Compound & System & Theory & Remark & Hf 4f7/2 binding energy shift relative to Hf bonded to 4 Cl in gas-phase HfCl4 [eV] & Hf 4f7/2 BE shift, initial-state part (reference: Hf bonded to 4 Cl in gas-phase HfCl4) [eV] & Hf 4f7/2 BE shift due to final-state effects, referenced to Hf with 4 bonded Cl neighbors in HfCl4 vapor [eV] \\
\hline
bare monoclinic HfO2(001) & Hf atom (bonded to 4 Cl, and to 2 O of the surface) of intact adsorbed HfCl4, coverage 0.95 per nm² & r2SCAN ΔSCF on r2SCAN+rVV10 geometries & not checked against measurements; the surface is metastable, as it has a lower form; partly dissociated, with a bond stretched by over 18%; a bond of the surface opens; less sure for a transition metal in a compound & -1.86 & -0.64 & -1.22 \\